Calculated properties

## Sr2FeVO6 [No. 87]
PBE+U results
formation energy: -2.67 eV/atom